{"compound": "clean Co(0001)", "system": "surface Co atom (bonded to 9 Co, and to In of the adsorbate; level with the adsorbate-free surface's top heavy atom; one of 3 alike) beside reacted InMe3 (split into CH3In (on Co) and 2 × CH3 (on Co)), 1.19 nm⁻² coverage", "method": "r2SCAN ΔSCF on r2SCAN+rVV10 geometries", "remark": "its lab check passed, but had no case like this; its calibration, in a metal, may not carry over; other products may be lower; about the mean of a spin-split line", "Co 2p3/2 core-electron binding energy (CEBE) from E_F on a scale anchored to one measured line [eV]": 778.33}
{"compound": "clean CoSi2(111) with the surface stacking sequence Si/Co/Si", "system": "surface Co atom (bonded to 7 Si, and to S of the adsorbate; 0.3 Å below the adsorbate-free surface's top heavy atom) beside intact adsorbed BuSH, 0.91 nm⁻² coverage", "method": "RPBE ΔSCF on r2SCAN+rVV10 geometries", "remark": "its lab check passed, but had no case like this; its calibration, in a metal, may not carry over", "Co 2p3/2 core-electron binding energy (CEBE) from E_F on a scale anchored to one measured line [eV]": 778.44}